1. amorphous Al2O3 with 7.2×10¹⁴ OH/cm², reaction O-H* + MoO2Cl2 → O-MoO2Cl* + HCl at a full inhibitor layer of 1-octanethiol (bound by OctSH + OH* → C8H17S* + H2O; 4.5 per nm²), at a gas pressure of 10 Pa, in a 1.11 nm² simulation cell: transition-state theory on optB88-vdW//r2SCAN+rVV10 (remark: not checked against measurements; an unconfirmed saddle; one patch of a glass that a learned potential made; the separated products may be too high; the slab has a lower form; with estimated vibrations) log10(net TOF / s⁻¹) at 250 °C, without competing reactions -14.3, log10(net TOF / s⁻¹) at 400 °C, without competing reactions -11.1, log10(net TOF / s⁻¹) at 550 °C, without competing reactions -9.1
2. clean ruthenium (0001) surface, reaction Hf(MeCp)2Me(OMe) → Hf(MeCp)2(OMe)* + Me* (Hf(MeCp)2Me(OMe) = methoxo(methyl)bis(methylcyclopentadienyl)hafnium) at a full inhibitor layer of ethanol (bound by EtOH → C2H5O* + ½ H2; 5.7 per nm²), at a gas pressure of 10 Pa, in a 1.57 nm² simulation cell: transition-state theory on optB88-vdW//r2SCAN+rVV10 (remark: not checked against measurements; a product has no bond to the surface, and might desorb; an unconfirmed saddle; the inhibitors move aside, over an unknown barrier; the product can fall back, so it assumes a further step that takes 1 s; with estimated vibrations) log10(net TOF / s⁻¹) at 150 °C, without competing reactions -23.8, log10(net TOF / s⁻¹) at 250 °C, without competing reactions -20.3, log10(net TOF / s⁻¹) at 350 °C, without competing reactions -19.6
3. amorphous SiO2 with 4.1×10¹⁴ OH/cm², reaction O-H* + Ru(EtCp)2 → O-Ru(EtCp)* + EtCpH (Ru(EtCp)2 = bis(ethylcyclopentadienyl)ruthenium) at a full inhibitor layer of trimethoxy(propyl)silane (bound by Si(nPr)(OMe)3 + H* → SiC5H13O2* + CH4O; 2.8 per nm²), at a gas pressure of 10 Pa, in a 1.45 nm² simulation cell: transition-state theory on ωB97M-V//r2SCAN+rVV10 (remark: not checked against measurements; from a constrained structure, not a true saddle; one patch of a glass that a learned potential made; the final products' energy is unknown; the slab has a lower form; with estimated vibrations) log10(net TOF / s⁻¹) at 150 °C, without competing reactions -76.7, log10(net TOF / s⁻¹) at 250 °C, without competing reactions -62.7, log10(net TOF / s⁻¹) at 350 °C, without competing reactions -53.2
4. clean tungsten (110) surface, reaction HfCp(NMe2)3 → Hf(C5H5)(NMe2)2* + NMe2* (HfCp(NMe2)3 = (cyclopentadienyl)tris(dimethylamido)hafnium) at a full inhibitor layer of hexanethiol (bound by HexSH → C6H13S* + ½ H2; 6.1 per nm²), at a gas pressure of 10 Pa, in a 1.48 nm² simulation cell: transition-state theory on optB88-vdW//r2SCAN+rVV10 (remark: not checked against measurements; a structure isn't fully relaxed; a surface atom is drawn up, over an unknown barrier; from a constrained structure, not a true saddle; the final products' energy is unknown; with estimated vibrations) log10(net TOF / s⁻¹) at 150 °C, without competing reactions -122.1, log10(net TOF / s⁻¹) at 250 °C, without competing reactions -100.1, log10(net TOF / s⁻¹) at 350 °C, without competing reactions -85.2
5. amorphous Si3N4 with 4.3 NH2 and 4.3 NH per nm², reaction PhCOOH → C7H5O2* + H* (by O-H scission, opening one of the surface's Si-N bonds; PhCOOH = benzoic acid), 1.16 nm² cell, gas at 10 Pa: transition-state theory on HSE06-D3(BJ)//r2SCAN+rVV10 (remark: r2SCAN+rVV10 missed its lab check on sticking probabilities; its edge-sharing tetrahedra may be unusually reactive; one patch of a glass that a learned potential made; the product can fall back, so it assumes a further step that takes 1 s; the saddle covers only part of the step; the slab has a lower form; with estimated vibrations) log10(net TOF / s⁻¹) at 150 °C, without competing reactions 0.3, log10(net TOF / s⁻¹) at 250 °C, without competing reactions -2.2, log10(net TOF / s⁻¹) at 350 °C, without competing reactions -4.1, log10(net TOF / s⁻¹) at 450 °C, without competing reactions -5.5
6. amorphous HfO2 with 6.7×10¹⁴ OH/cm², reaction [CHO2]* + HfCp(NMe2)3 → NMe2* + [CHO2]Hf(C5H5)(NMe2)2* (HfCp(NMe2)3 = (cyclopentadienyl)tris(dimethylamido)hafnium) at a full inhibitor layer of HCOOH (bound by HCOOH + OH* → CHO2* + H2O; 6.7 per nm²), less one molecule per cell,, at a gas pressure of 10 Pa, in a 1.19 nm² simulation cell: transition-state theory on r2SCAN+rVV10 (remark: not checked against measurements; from a constrained structure, not a true saddle; one patch of a glass that a learned potential made; the product can fall back, so it assumes a further step that takes 1 s; the top may be a constrained point on the way into the layer; with estimated vibrations) log10(net TOF / s⁻¹) at 150 °C, without competing reactions -5.6, log10(net TOF / s⁻¹) at 250 °C, without competing reactions -8.4, log10(net TOF / s⁻¹) at 350 °C, without competing reactions -10.3